First-principles data

r²SCAN+rVV10 gives the reaction InCH3(g) + H* → InH(CH3)* (insertion in a surface bond) at a surface Al atom on hydrogen-covered AlN(0001) (three out of four top-layer atoms carry H, 1.00 nm² simulation cell) (remark: not checked against measurements) an adsorption energy before reaction (negative if bound) of -2.74 eV.
HSE06 on r²SCAN geometries predicts that an O atom (bonded to 1 In and 2 Ga at 1.84 to 2.13 Å) in amorphous indium gallium zinc oxide with an atomic ratio of In:Ga:Zn = 2:3:1 (pristine, quenched model 6) (remark: such values missed their lab check; a learned potential made the glass) has a quadrupole coupling C_Q of ¹⁷O of 6.44 MHz.